DFT results

When Ca<sub>2</sub>ZrTiO<sub>6</sub> (#99) is calculated with GGA-PBEsol, the calculated smallest direct gap is 3.033 eV.
When MnFe3 (C2/m) (at 2 GPa) is calculated with r²SCAN, the density of states within about 0.2 eV of the Fermi level is 0.793 states/eV per atom, the mean Fermi velocity is 3.516 10⁵ m/s, the spin polarisation near the Fermi level is -52.92 % and the largest spin moment on one atom is 3.147 μB.